Within MACE-MPA-0 (machine-learned potential), AlB2-type Ni2Th is found to have a C44 of 11.97 GPa, a Hill-averaged Poisson ratio of 0.451, a polycrystalline longitudinal sound velocity of 3.422 km/s, an isotropic aggregate VS of 1.021 km/s and a Debye temperature from elastic wave velocities of 131.4 K.